* TiTaB3 [Cmcm], (111) surface: GGA-PBEsol WF 4.3 eV
* ordered In0.6Ga0.4As [R3m], (11-20) surface: r2SCAN+rVV10 surface energy σ 0.7 J/m^2
* Ca2LaRuO6 [Pc]: r²SCAN maximum local magnetic moment 1.60 μB, Js 0.00 T, energy of the lowest non-ferromagnetic order relative to the ferromagnetic state -15 meV per magnetic atom
* Y2Zn3 [Cmcm], (170) surface: r²SCAN surface energy σ 1.1 J/m^2
* Sc3TiRh4SbTe3 [P-43m], (100) surface: r2SCAN+rVV10 (remark: may be polar) surface energy σ 1.6 J/m^2
* BiIn3S6 [P21/m]: HSE06 computed E_gap 2.3 eV
* MoOsC [Pnnm], face: (1 0 0): a learned potential, on slabs that it relaxed and DFT didn't average surface energy of the equilibrium crystal shape from slabs relaxed with a machine-learned potential rather than DFT 3.95 J/m^2, surface area share of the dominant form in the equilibrium morphology (slabs relaxed by ML potential, not DFT) 21 %, Wulff shape flatness (MLIP-relaxed slabs, no DFT relaxation) 1.01, Wulff shape elongation (MLIP-relaxed slabs, no DFT relaxation) 1.04, sphericity of the equilibrium crystal shape from slabs relaxed with a machine-learning potential rather than DFT 0.97, {100} contribution to the surface area of the equilibrium crystal shape (ECS), from slabs optimized with an ML potential rather than DFT 10 %
* LaZnSnO [P4/nmm], (102) surface: r²SCAN r²SCAN adsorption energy E_ads of molecularly adsorbed NH3 -0.77 eV